Computed values

Within DFT-PBEsol, In substituting for Zn (site 4 of 4) in Mg4Zn4S5Se3 (P3m1) (1 in 12) (remark: doubtful) is found to have a net spin moment of the cell of 0.102 μB and a largest spin moment on one atom of 0.023 μB. A P$_\text{Zn}$ center in orthorhombic perovskite zinc metagermanate (25% P doping) was studied in AM05 (remark: doubtful: the moment doesn't fit the electron count, so bands are partly filled on this k-mesh), where its net spin moment of the cell equals 0.800 μB and its largest spin moment on one atom equals 0.224 μB. A Tl$_\text{Pb}$ center (3-fold site) in minium (trilead tetraoxide) (substituted fraction x = 1/12) was studied in DFT (r2SCAN), where its net spin moment of the cell equals 1 μB and its largest spin moment on one atom equals 0.137 μB. Within CAM-B3LYP, Cu substituting for Mg (site 2 of 3) in Mg5Zn3O8 (R-3m) (6.67% Cu) is found to have a net spin moment of the cell of 1 μB and a largest spin moment on one atom of 0.773 μB. Within DFT-PBEsol, a Vac$_\text{Ga}^{×}$ center in InGa$_6$AlN$_8$ (F$\bar{4}$3m) (32-atom host supercell) (remark: doubtful: the moment doesn't fit the electron count, so bands are partly filled on this k-mesh) is found to have a net spin moment of the cell of 0.888 μB and a largest spin moment on one atom of 0.336 μB. Within DFT (r2SCAN), a F$_\text{O}$ center (5-fold site) in Rb$_3$FeO$_3$ (C2/m) (substituted fraction x = 1/12) is found to have a net spin moment of the cell of 1 μB and a largest spin moment on one atom of 3.685 μB. An Ir$_\text{Ti}$ center in pseudobrookite-type magnesium dititanate (substituted fraction x = 1/12) was studied in vdW-DF-C09, where its net spin moment of the cell equals 1 μB and its largest spin moment on one atom equals 0.582 μB. Within DFT (r2SCAN), a boron-on-zinc substitution (site 2 of 4) in Zn4S3Se (Pmc2_1) (1 of 16 replaced) (remark: doubtful: the moment doesn't fit the electron count, so bands are partly filled on this k-mesh) is found to have a net spin moment of the cell of 0.630 μB and a largest spin moment on one atom of 0.123 μB.